Simulation summary

Compound	Space group	Functional	Remark	net magnetization [μB per atom]
AsNa	P21/c	r2SCAN meta-GGA	-	0.00
AlLi2Zn3	P63/mmc	r2SCAN meta-GGA	-	0.00
Pd3Al2Ge4	I4/mcm	r2SCAN meta-GGA	-	0.00
Al3Li5P2Si2	P42/nmc	HSE06 hybrid DFT	-	0.00
Heusler Ag2LiSn	Fm-3m	r2SCAN meta-GGA	-	0.00
Hf9Li2Mg4N14	R-3m	r2SCAN+rVV10	-	0.00
GeInKTe4	I222	r2SCAN+rVV10	-	0.00
HgY2Zn3	P6/mmm	r2SCAN+rVV10	-	0.00
HfOsSi	F-43m	r2SCAN meta-GGA	-	0.00
CeNPt	R-3m	r2SCAN meta-GGA	-	0.00
H3LaRh	Pm-3m	r2SCAN meta-GGA	-	0.00
Se2Th	P-62m	rev-vdW-DF2	-	0.00
GeSi2	Cmc21	HSE06 hybrid DFT	-	0.00
AlF5Sn	P4	r2SCAN meta-GGA	-	0.00
PtSeTe	P3m1	optB86b-vdW	-	0.00
As2S2Se	Pna21	r2SCAN+D4	-	0.00
CaCd2Sb2	P-3m1	r2SCAN+rVV10	-	0.00
KH3F4	R-3c	r2SCAN meta-GGA	-	0.00
CaYNi2O4	P4/mmm	r2SCAN meta-GGA	the magnetic order is undecided	0.00
CaMgPb2	P4/mmm	GGA-PBEsol	-	0.00
H4PtSr	Immm	GGA-PBEsol	-	0.00
BaSrZnWO6	F-43m	r2SCAN+rVV10	-	0.00
CSiTiV	P-3m1	r2SCAN meta-GGA	-	0.00
Ca2Sn2GeTe5	R-3m	r2SCAN meta-GGA	-	0.00